Simulation summary

Q: What does r2SCAN+rVV10 with independent particles and HSE06's gap give for CdMgRb2Sb2 (P-6m2, hexagonal)?
A: The electronic contribution to the relative permittivity at the independent-particle level is 8.44, the polarization anisotropy of the absorption onset is 1.32 eV, the maximum theoretical power conversion efficiency (PCE) of a solar absorber layer 500 nm thick is 29.1 % and the α at λ = 589 nm is 5.76 per μm.

Q: What does r²SCAN give for Zr2PCl2 (R-3m, rhombohedral)?
A: The mean in-plane plasma energy ħω_p from r²SCAN is 2.14 eV.

Task: estimate the r2SCAN+rVV10 result for In2SrP2 (P6_3/mmc, hexagonal).
Answer: formation enthalpy -0.78 eV atom⁻¹

Q: What does GGA-PBEsol give for TaUFrO6 (P2_1, monoclinic)?
A: The crystallographic density D_x is 7.80 g/cm³.